Calculations on KScTe4 (space group P4/nbm) with LDA+U (remark: without LO-TO splitting) yield a highest optical phonon frequency at Γ of 211 cm-1.

With GGA-PBEsol, we obtain for CsAlTe2 (space group Ama2, orthorhombic) (remark: without LO-TO splitting) a highest optical phonon frequency at Γ of 363 cm-1.

With LDA, we obtain for NiAl2Cu3 (space group Pmmm, orthorhombic) (remark: without LO-TO splitting) a highest optical phonon frequency at Γ of 357 cm-1.

Calculations on MoCo4Pt (space group F-43m, cubic) with MACE-MPA-0 (machine-learned potential) (remark: without LO-TO splitting) yield a highest optical phonon frequency at Γ of 252 cm-1.

Calculations on C4H6O (space group C2/c, monoclinic) with r2SCAN+D3(BJ) (remark: without LO-TO splitting) yield a highest optical phonon frequency at Γ of 3138 cm-1.

Calculations on RhPd3Cu4 (space group I4/mmm, tetragonal) with GGA-PBEsol (remark: without LO-TO splitting) yield a highest optical phonon frequency at Γ of 233 cm-1.

Calculations on SrLi2SiTe4 (space group I222) with PET-MAD-S 1.6 (machine-learned potential) (remark: without LO-TO splitting) yield a highest optical phonon frequency at Γ of 362 cm-1.

With GGA-PBEsol, we obtain for Na2Al2As3 (space group P21/c, monoclinic) ((010) biaxial strain, ε = -2.4%) (remark: without LO-TO splitting) a highest optical phonon frequency at Γ of 385 cm-1.

Calculations on Ag2PtI3Br (space group Amm2) with GGA-PBEsol (remark: without LO-TO splitting) yield a highest optical phonon frequency at Γ of 231 cm-1.

With PET-OMat-S (machine-learned potential), we obtain for a two-dimensional crystal of WS2 (under an in-plane biaxial strain of -0.5%) (remark: without LO-TO splitting) a highest optical phonon frequency at Γ of 428 cm-1.

Calculations on MnRuNi2Al4 (space group P4/mmm, tetragonal) with GGA-PBEsol (remark: without LO-TO splitting) yield a highest optical phonon frequency at Γ of 364 cm-1.

With PET-OMat-S (machine-learned potential), we obtain for NbRu2Al3 (space group P4/mmm, tetragonal) (remark: without LO-TO splitting) a highest optical phonon frequency at Γ of 355 cm-1.

With LDA, we obtain for CsZnP (space group P-6m2, hexagonal) (remark: without LO-TO splitting) a highest optical phonon frequency at Γ of 330 cm-1.

With PET-MAD-S 1.6 (machine-learned potential), we obtain for Be8HfTa3 (space group Fmmm, orthorhombic) (remark: without LO-TO splitting) a highest optical phonon frequency at Γ of 707 cm-1.

With GGA-PBEsol, we obtain for FeB2 (space group P6/mmm) (on the lattice of TaB2) (remark: without LO-TO splitting) a highest optical phonon frequency at Γ of 498 cm-1.

Calculations on TiNi5 (space group P63/mmc) with GGA-PBEsol (remark: without LO-TO splitting) yield a highest optical phonon frequency at Γ of 454 cm-1.